1. β-Si3N4(0001) surface with 6.0 NH2/nm² and 6.0 NH/nm², reaction N-SiH2(NEt2)* + N2H4 → N-SiH2(NHNH2)* + HNEt2 (co-reactant's ligand exchange; following N-H* + SiH2(NEt2)2 → N-SiH2(NEt2)* + HNEt2; the grafted Si is bonded to one NH of the surface), lateral cell size 1.50 nm²: HSE06-D3(BJ)//r²SCAN+rVV10 with a ωB97M-V cluster correction (remark: not checked against measurements) E_ads before reaction (negative = bound) -0.42 eV, reaction energy from separated reactants to separated products 0.02 eV, reaction energy from isolated reactants to adsorbed products (before desorption) -0.31 eV, gaseous product desorption energy 0.33 eV
2. OH-terminated α-cristobalite SiO2(101) with 4.9 OH nm⁻² as single silanols, reaction O-AlMe(OiPr)* + H2O → O-AlMe(OH)* + iPrOH (co-reactant's ligand exchange; following O-H* + AlMe2(OiPr) → O-AlMe(OiPr)* + CH4; the grafted Al is bonded to one O and one OH of the surface), lateral cell size 1.63 nm²: rev-vdW-DF2//r²SCAN+rVV10 (remark: not checked against measurements; includes a rearrangement of the surface) E_ads before reaction (negative = bound) -0.92 eV
3. bare Si(100), with buckled dimers (p(2×2)), etch step CF3I(g) → CF3 (on 1 Si) + I (on 1 Si) (CF3I breaking its C-I bond), 1.18 nm² cell: HSE06-D3(BJ)//r²SCAN+rVV10 (remark: not checked against measurements) E_ads of the reactant (negative if bound) -0.71 eV, E(product) − E(separated reactants) -3.43 eV, lowest-energy-product ΔE for the same dissociation, from separated reactants, bonding may differ from the equation -3.63 eV
4. hydroxylated α-Al2O3(0001), with 15.3 bridging OH per nm², reaction O-ZnEt* + H2O → O-Zn(OH)* + C2H6 (co-reactant's ligand exchange; following O-H* + ZnEt2 → O-ZnEt* + C2H6; the grafted Zn is bonded to one O and two OH of the surface), 1.37 nm² cell: rev-vdW-DF2//r²SCAN+rVV10 (remark: not checked against measurements; the reference surface relaxed to a lower form) E_ads before reaction (negative = bound) -0.63 eV, reaction energy from separated reactants to separated products -0.53 eV, reaction energy from isolated reactants to adsorbed products (before desorption) -0.77 eV, gaseous product desorption energy 0.24 eV
5. Ge(111), with one H on each top Ge atom, etch step (*Ge)GeBr3 + Br(g) → *Ge• + GeBr4(g) (Br• breaking the last Ge-Ge back bond; once the site has reacted with 2 HBr), 1.25 nm² cell: HSE06-D3(BJ)//r²SCAN+rVV10 with a ωB97M-V cluster correction (remark: not checked against measurements; without the halogen atom's spin-orbit coupling) reactant adsorption energy before reaction (negative means binding) -0.22 eV
6. bare rutile SnO2(110) slab, etch step NF3(g) → 2 F (each on 1 Sn) + NF (on 1 O) (NF3 breaking its N-F bond), 1.29 nm² slab model: rev-vdW-DF2//r²SCAN+rVV10 (remark: not checked against measurements; sensitive to the slab's thickness) E_ads of the reactant (negative if bound) -0.34 eV, E(product) − E(separated reactants) -3.24 eV